Simulation summary

Within PBE, a (11-20) surface slab of Al₄C₂Si (roughly 7 angstroms thick, using the ordered phase's crystallographic axes, outermost silicon atoms replaced by germanium) is found to have an E_vac − E_CBM of 3.90 eV.
tetragonal GaInCdSe₄ (space group No. 82) was studied in MACE-MPA-0+D3(BJ) (machine-learned potential), where its elastic tensor component C44 equals 25.80 GPa, its highest zone-center phonon frequency of the computed cell equals 229.4 cm⁻¹, its isotropic Poisson ratio (VRH) equals 0.290, its polycrystalline longitudinal elastic wave velocity vl equals 3.387 km/s, its isotropic aggregate VS equals 1.841 km/s and its θD from the mean sound velocity equals 203.7 K.